First-principles data

- Al4As3BSb2 (R3m), P = 2 GPa: r²SCAN lattice constant a 4.009 Å, lattice constant c 49.67 Å, density 4.229 g/cm³, mean distance to the nearest neighbour 2.394 Å, shortest distance from As to its first shell of neighbours 2.067 Å, longest distance from As to its first shell of neighbours 2.448 Å